Mo(CO)6 adsorbed on a bare anatase TiO2(101) slab, non-dissociative adsorption, θ = 0.86 nm⁻² by r2SCAN+rVV10 (remark: not checked against measurements) -> E_ads (negative for stable adsorption) -0.88 eV
SiMe3(NMe2) adsorbed on dried amorphous SiO2, with strained, exposed Si and 1.4 free OH per nm², non-dissociative adsorption, θ = 0.69 nm⁻² by CCSD(T)-corrected RPA+rSE//r2SCAN+rVV10 (remark: not checked against measurements; one small patch, and a learned potential made the glass; the surface is metastable, as it has a lower form) -> E_ads (negative for stable adsorption) -1.81 eV
N2H4 on NH-precovered Ru(0001) (9.8 NH/nm²), lateral cell area: 1.02 nm² by rev-vdW-DF2 (remark: this method missed its lab check on clean surfaces; the layer rearranges into a higher form than its reference, and a lower one may exist) -> adsorption energy (negative values indicate binding) -0.74 eV, ΔE_ads relative to the clean surface (positive = weaker adsorption) 1.00 eV
CH3Cl on (010)-oriented NiSi with a mixed Ni/Si terminating layer (crystal axes chosen so that b < a < c) by r2SCAN+rVV10//rev-vdW-DF2 (remark: the same calculation in rev-vdW-DF2 missed its lab check) -> adsorption energy (negative values indicate binding) -0.46 eV, formation energy relative to CH4(g), HCl(g) and H2(g) 0.49 eV
HfCl4 adsorbed on chlorinated α-Al2O3(0001), with 5.1 terminal Cl and 5.1 bridging OH per nm², non-dissociative adsorption, θ = 0.73 nm⁻² by HSE06-D3//r2SCAN+rVV10 (remark: not checked against measurements) -> E_ads (negative for stable adsorption) -0.51 eV
SiF2 on clean Cu(111), non-dissociative adsorption, θ = 1.14 nm⁻² by rev-vdW-DF2 (remark: the same calculation in r2SCAN+rVV10 missed its lab check) -> E_ads (negative for stable adsorption) -1.64 eV
AlH3 adsorbate on the Al/Ni-terminated NiAl(110) facet by rev-vdW-DF2 (remark: this method missed its lab check) -> adsorption energy (negative values indicate binding) -2.12 eV, formation energy relative to Al(s) and H2(g) -0.74 eV
acetylacetone (enol) adsorbed on Si(100)-(2×1), with one OH and one H on each dimer, and every OH on the same side of the row, non-dissociative adsorption, θ = 0.85 nm⁻² by HSE06-D3//r2SCAN+rVV10 (remark: not checked against measurements; at best metastable, as a reacted form is lower in r2SCAN+rVV10) -> E_ads (negative for stable adsorption) -0.70 eV
SiH3F adsorbate on NbSi2(10-12), Si-terminated by RPBE//rev-vdW-DF2 (remark: the same calculation in rev-vdW-DF2 missed its lab check; some starts fell apart, so it may be short-lived) -> adsorption energy (negative values indicate binding) -0.34 eV, formation energy relative to HF(g), SiH4(g) and H2(g) -1.32 eV
SiMe3(NMe2) adsorbed on TiN(111), with a full layer of O in the places of the next N, non-dissociative adsorption, θ = 1.08 nm⁻² by rev-vdW-DF2 (remark: not checked against measurements; an idealized termination; a bond of the surface opens) -> E_ads (negative for stable adsorption) -1.15 eV
atomic hydrogen adsorbate on unpassivated In0.5Ga0.5As(110), areal density of adsorbates: 0.69 nm⁻² by ωB97M-V//r2SCAN+rVV10 (remark: the same calculation in r2SCAN+rVV10 missed its lab check; the alloy is an ordered stand-in) -> E_ads (negative for stable adsorption) -1.79 eV, E_ads (vs. ½ H2) 0.56 eV
3-hexyne adsorbed on diamond(100)-(2×1), with one H on each dimer atom, non-dissociative adsorption, θ = 0.99 nm⁻² by r2SCAN+rVV10 (remark: not checked against measurements) -> E_ads (negative for stable adsorption) -0.52 eV
H2S adsorbed on bare zinc-blende ZnS(110), non-dissociative adsorption, θ = 0.82 nm⁻² by r2SCAN+rVV10 in VASP (remark: this method missed its lab check) -> E_ads (negative for stable adsorption) -0.85 eV
BHBr2_ads on molybdenum (110) by rev-vdW-DF2 (remark: this method missed its lab check; some starts fell apart, so it may be short-lived) -> adsorption energy (negative values indicate binding) -2.78 eV, formation energy relative to HBr(g), BH3(g) and H2(g) -4.34 eV
CO2 adsorbate on CoSi2(111), Si-terminated by optB88-vdW//rev-vdW-DF2 (remark: the same calculation in rev-vdW-DF2 missed its lab check) -> adsorption energy (negative values indicate binding) -0.63 eV, formation energy relative to H2O(g), CH4(g) and H2(g) 1.25 eV
SiBr3I adsorbed on Si-terminated Mo3Si(110) by r2SCAN+rVV10//rev-vdW-DF2 (remark: the same calculation in rev-vdW-DF2 missed its lab check) -> adsorption energy (negative values indicate binding) -0.87 eV, energy of formation from HBr(g), SiH4(g), HI(g) and H2(g) -3.90 eV
MoO2Cl2 on (110)-oriented tetragonal MoSi2 with a mixed Mo/Si terminating layer by optB88-vdW//rev-vdW-DF2 (remark: the same calculation in rev-vdW-DF2 missed its lab check) -> adsorption energy (negative values indicate binding) -3.74 eV, E_form using solid Mo and HCl, H2O and H2 gases as references -4.58 eV
Al(CH3CH(CH3)O)(C2H5)2/γ-TiAl(110) (Al termination) by RPBE//rev-vdW-DF2 (remark: the same calculation in rev-vdW-DF2 missed its lab check; some starts fell apart, so it may be short-lived) -> adsorption energy (negative values indicate binding) -0.61 eV, E_form using solid Al and CH4, H2O and H2 gases as references 4.59 eV
RuO4 adsorbed on hydroxylated monoclinic HfO2(-111), with 2.3 terminal OH and 2.3 bridging OH per nm², coverage 0.76 per nm², intact by RPA+rSE@PBEsol//r2SCAN+rVV10 (remark: not checked against measurements) -> E_ads (negative for stable adsorption) -1.67 eV
MeOH adsorbed on β-Si3N4(0001) with 6.0 NH2 and 6.0 NH per nm², non-dissociative adsorption, θ = 0.67 nm⁻² by HSE06-D3//r2SCAN+rVV10 (remark: not checked against measurements) -> E_ads (negative for stable adsorption) -0.51 eV
H2O on Ni-terminated delta-Ni2Si(100) (axes b < a < c) by r2SCAN+rVV10//rev-vdW-DF2 (remark: the same calculation in rev-vdW-DF2 missed its lab check) -> adsorption energy (negative values indicate binding) -0.81 eV
iPrOH adsorbed on θ-TaN(0001), with a full layer of NH in the places of the next N, non-dissociative adsorption, θ = 1.12 nm⁻² by rev-vdW-DF2 (remark: not checked against measurements; an idealized termination) -> E_ads (negative for stable adsorption) -0.42 eV
Ir(acac)3 adsorbed on Ir(111) precovered with 5.0 O per nm², 1.61 nm² cell, acac: acetylacetonate by optB88-vdW//rev-vdW-DF2 (remark: the same calculation in rev-vdW-DF2 missed its lab check on clean surfaces) -> adsorption energy (negative values indicate binding) -1.81 eV, ΔE_ads relative to the clean surface (positive = weaker adsorption) 0.41 eV
EtI adsorbed on bare RuO2(110), non-dissociative adsorption, θ = 0.85 nm⁻² by r2SCAN+rVV10 (remark: this method missed its lab check; the slab's magnetism is unchecked; the slab's magnetism is probably much exaggerated) -> E_ads (negative for stable adsorption) -1.42 eV
freestanding WSe2 monolayer with adsorbed H2O, non-dissociative adsorption, θ = 0.66 nm⁻² by RPA+rSE@PBEsol//r2SCAN+rVV10 (remark: not checked against measurements; probably bound too strongly, as single excitations are large) -> E_ads (negative for stable adsorption) -0.13 eV
Ru(EtCp)2 adsorbed on a free monolayer of MoS2, non-dissociative adsorption, θ = 0.72 nm⁻² by RPBE-D3//r2SCAN+rVV10 (remark: not checked against measurements) -> E_ads (negative for stable adsorption) -0.80 eV
dicobalt hexacarbonyl tert-butylacetylene adsorbed on fluorinated β-Ga2O3(010), with 2.9 terminal F and 8.7 bridging F per nm², non-dissociative adsorption, θ = 0.73 nm⁻² by HSE06-D3//r2SCAN+rVV10 (remark: not checked against measurements; the surface is metastable, as it has a lower form) -> E_ads (negative for stable adsorption) -1.23 eV
Hf(NMe2)4 adsorbed on Si0.5Ge0.5(100), with OH on each dimer's Si and H on its Ge, on alternate sides of the row, coverage 0.82 per nm², intact by HSE06-D3//r2SCAN+rVV10 (remark: not checked against measurements; one random arrangement of the alloy; at best metastable, as a reacted form is lower in r2SCAN+rVV10) -> E_ads (negative for stable adsorption) -1.26 eV
HCOOH adsorbate on non-crystalline InGaZnO4 with an areal density of 6.9 OH groups per nm², non-dissociative adsorption, θ = 0.86 nm⁻² by RPBE-D3//r2SCAN+rVV10 (remark: not checked against measurements; one small patch, and a learned potential made the glass; the surface is metastable, as it has a lower form) -> E_ads (negative for stable adsorption) -0.78 eV